{"compound": "Pt2CuGe", "space_group": "P4/mmm", "method": "DFT-r2SCAN", "zz component of the Cu electric-field-gradient tensor in its principal axis system [×10²¹ V/m²]": -5.26, "EFG asymmetry (Cu)": 0.00, "size of the Cu NMR quadrupolar coupling C_Q [MHz]": 28.0, "highest Cu NQR frequency [MHz]": 14.0, "zz component of the Ge electric-field-gradient tensor in its principal axis system [×10²¹ V/m²]": -3.50, "EFG asymmetry (Ge)": 0.00}
{"compound": "La2CrO6", "space_group": "C2/c", "method": "r2SCAN shifted to the HSE06 gap", "refractive index in the long-wavelength limit": 2.18, "clamped-ion dielectric permittivity ε(∞)": 4.75, "refractive index at a wavelength of 589 nm": 2.27, "birefringence in the long-wavelength limit": 0.022, "double refraction for 589 nm light": 0.034, "ν_d": 16}